Computed values

OH-covered monoclinic HfO<sub>2</sub>(-111) (2.3 terminal OH nm⁻², 2.3 bridging OH nm⁻²), band of the O-H stretch of OH bonded to Hf (one mode per cell) at the reacting site before the step OH* + MeSO3H → O3SMe* + H2O, 1.3 nm² cell
functional: PBEsol
remark: such values missed their lab check in r2SCAN+rVV10
harmonic frequency ω: 3704 cm-1

(101) surface of α-cristobalite SiO<sub>2</sub> with 4.9 Q³ silanols/nm², band of the antisymmetric C-H stretch of CH3 bonded to N (the lower in wavenumber of 2 such; 6 modes per cell) at the reacting site after the step O-Mo(NMe2)3* → O-MoH(NMe2)2* + MeN=CH2 (earlier: Mo(NMe2)4 binds at O-H and loses NMe2 as HNMe2), 1.6 nm² cell
functional: rev-vdW-DF2
remark: such values missed their lab check in r2SCAN+rVV10; the product may have lower forms
harmonic freq. (intensity-weighted avg.): 2971 cm-1

(110)-oriented silicon with hydrogen surface termination outside the reaction site, band of the bend of SiH bonded to three Si (6 modes per cell) beside the reacting site before the step SiHCl3(g) → SiHCl2* + Cl* (at two bonded surface atoms (bare Si and bare Si)), 1.3 nm² cell
functional: r2SCAN+rVV10
harmonic freq. (intensity-weighted avg.): 624 cm-1
harmonic frequency with H replaced by D: 465 cm-1